At the PBEsol level, TaRuFeZn (F-43m, No. 216) shows a wavenumber of the lowest-lying optical phonon at the Brillouin zone centre (negative if imaginary) of 174.2 cm^-1.
At the PBEsol level, ordered Cd0.5Zn0.5S0.75Se0.25 (Cmm2, No. 35) (ε = +3.6% along [010], all other strain components zero) shows a strain energy per atom of 9.105 meV per atom and a uniaxial stress σ (positive in tension) of 3.507 GPa.